Simulation summary

Slack's formula on r2SCAN's elastic constants run on Li₂MgGeO₄ in Pc finished: phonon thermal conductivity at room temperature (Slack model) = 5.2 W/m-K
Slack's formula on PBEsol's elastic constants run on Rb₂TlAuS₂ in C2/c finished: phonon thermal conductivity at room temperature (Slack model) = 0.0 W/m-K
Slack's formula on r2SCAN's elastic constants run on ordered Cs₀.₅Rb₀.₅PaSe₃ in Fm-3m finished: phonon thermal conductivity at room temperature (Slack model) = 3.3 W/m-K
Slack's formula on r2SCAN+rVV10's elastic constants run on BaIn₂SiS₆ in P1 finished: phonon thermal conductivity at room temperature (Slack model) = 1.2 W/m-K
Slack's formula on r2SCAN+rVV10's elastic constants run on KGaTe₂ in I4/mcm finished: phonon thermal conductivity at room temperature (Slack model) = 2.5 W/m-K
Slack's formula on r2SCAN+rVV10's elastic constants run on Mg₈O₇(OH)₂ in C2/m finished: phonon thermal conductivity at room temperature (Slack model) = 19.3 W/m-K
Slack's formula on r2SCAN's elastic constants run on RbCuSb₂Te₄ in Cmcm finished: phonon thermal conductivity at room temperature (Slack model) = 0.6 W/m-K
Slack's formula on PBEsol's elastic constants run on NaLi2YP2 in P-3m1 finished: phonon thermal conductivity at room temperature (Slack model) = 28.6 W/m-K